## YTaC2 (R-3m), (11-20) surface, 8.1 Å film
DFT (LDA) results
electronic density of states near the Fermi level (within about 0.2 eV): 0.317 states/eV per atom

## MgF2 (Imma), Cu substituting for Mg, 1 in 8
DFT-PBEsol results
theoretical maximum gap around the Fermi energy: 3.860 eV
theoretical highest occupied to lowest unoccupied eigenvalue gap: 0.743 eV
lab value: undoped MgF2 (P42/mnm): band gap 12.0 eV